amorphous GaZnO_x (Ga/Zn = 2/1), O atom (bonded to 2 Ga and 1 Zn; to 3 Ga and 1 Zn without the defect; 2.83 Å from the defect) at interstitial H (charge -1; as a hydroxyl; nearest metals Zn at 2.3 Å, Ga at 2.4 Å, Ga at 2.5 Å, Ga at 2.7 Å and Ga at 2.8 Å) / r²SCAN (remark: not checked against measurements; a learned potential made the glass; metals trap two of the electrons; includes a lasting rearrangement of the glass; without the cell's charged background, about 0.2 eV higher per unit of positive charge; with the core hole its sign may differ) / O 1s binding energy shift in the initial-state approximation, relative to the O mean in the pristine film: -0.61 eV / initial-state oxygen 1s core-electron binding energy minus that of the same atom without the defect: -0.63 eV
reaction MoH2Cp2* → MoHCp2* + H* on Mo(111) / rev-vdW-DF2 (remark: this method missed its lab check; it probably has a faster way to split; the top lies below the separated reactants or products) / E_TS − E(gas-phase reactant): -5.23 eV